At the r2SCAN+rVV10//rev-vdW-DF2 level, SiF adlayer on Si-terminated TiSi2 (C54) (111) (in-plane cell area 1.36 nm²) (remark: not checked against measurements; the surface itself rearranges) shows an adlayer energy of formation normalized per adsorbate, 11.7 adsorbates per nm², reference gases HF, SiH4 and H2 of -1.29 eV. According to PBE0-D3(BJ)//ωB97X-D3(BJ), AlH(CF3) → Al(CF3) + H (gas phase) (remark: not checked against measurements) has a bond cleavage energy at 0 K of 1.92 eV. At the RPBE//rev-vdW-DF2 level, H2O_ads + O_ads → 2 OH_ads on the (0001) surface of ruthenium (remark: not checked against measurements) shows a ΔE_rxn (species adsorbed separately) of 0.39 eV. At the PBEsol (partly with r2SCAN force constants) + T-matrix and Boltzmann transport level, phosphorus at the indium position in zinc-blende InAs (space group F-43m) (N_defect = 1e20 cm^-3, charge state +2, free-carrier scattering omitted) (remark: the same calculation in r2SCAN missed its lab check on dopants that give free carriers; the host's gap nearly or wholly closes in this functional) shows a lattice thermal conductivity at 300 K with defect scattering from the mass difference only of 17.0 W m⁻¹ K⁻¹. At the PBEsol level, interstitial Ti in HfSiO4 (space group I41/amd) (in the lowest form on its migration path) (remark: not checked against measurements) shows a V_rel (q = +2, EF = VBM) of 11.0 Å3 and a relaxation volume of the defect with charge +2, electron chemical potential at the CBM of 18.3 Å3. At the transition-state theory on HSE06-D3(BJ)//r2SCAN+rVV10 level, the reaction OH* + Hacac → acac* + H2O (Hacac = acetylacetone (enol)) on a-Al2O3 (7.2 OH/nm²) (1.11 nm² periodic slab, gas held at 10 Pa) (remark: r2SCAN+rVV10 missed its lab check on sticking probabilities; one patch of a glass that a learned potential made; other bonds change too; the slab has a lower form) shows a decadic logarithm of the reverse reaction rate constant, k in s⁻¹, at 250 °C of 10.3. According to r2SCAN on HSE06 geometries, a vacancy–magnesium defect pair (V_O–Mg_Si) in alpha-quartz SiO2 (charge -1, spin 1/2, about C1 symmetry, nucleus: O with 1 Si at 1.55 Å and 1 Mg at 1.82 Å, 4.28 Å from the atom with the most spin) has an electric quadrupole interaction constant eQV_zz/h of O-17 of -2.21 MHz and a N↑ − N↓ in the atom's Voronoi cell of 0.009 electrons. At the r2SCAN+rVV10 level, the reaction C4H4N* + H2O → pyrrole + OH* at a full inhibitor layer of pyrrole (bound by pyrrole → C4H4N* + ½ H2; 4.0 per nm²) on clean Cu(111) (A = 1.48 nm² per cell) shows a zero-point energy correction to the transition-state energy relative to the separated reactants of 0.00 eV.